| compound | space group | functional | remark | ΔHf [eV/atom] |
|---|---|---|---|---|
| AuAg4In | Cmmm | AM05 | doubtful: it includes the strain energy of another functional's geometry | -0.08 |